r²SCAN+U shifted to the HSE06 gap gives triclinic Mn6 O23 Sr12 [P-1, triclinic] a static index of refraction (electronic only) of 2.18, an ion-clamped dielectric constant of 4.77, a refractive index at 589 nm of 2.36, a double refraction at long wavelengths of 0.014, a birefringence (λ = 589 nm) of 0.099 and a photon energy hν at the 1 per micron onset of direct absorption of 2.03 eV.